Formula  Space group  Case  Theory  Share of antisites at 1000 K by a learned potential's cluster expansion [%]  Ordering energy by a learned potential's cluster expansion [meV per atom]
ordered Mg0.8Hg0.2Se  I-4m2  pair: Hg Mg  PET-MAD, in a cluster expansion on structures that the potential relaxed and DFT didn't  80  0.0
full-Heusler Co2TiSi  -  pair: Si Ti  PET-OMATPES, in a cluster expansion on structures that the potential relaxed and DFT didn't  0.0  198